Computed values

r2SCAN on HSE06 geometries gives the (Va_C + P_Si) complex in 4H-SiC [P6₃mc, hexagonal] (4H polytype, charge 0, spin 1/2, on the quasi-cubic site of C and the quasi-cubic site of Si, about Cs symmetry, nucleus: C with 4 Si at 1.87 to 1.89 Å, 1.89 Å from the atom with the most spin) (remark: in a test radical the isotropic part was over 25% off the all-electron value) an isotropic ¹³C hyperfine coupling a of 23.5 MHz and an axial ¹³C hyperfine coupling b (A∥ = a + 2b) of 3.83 MHz.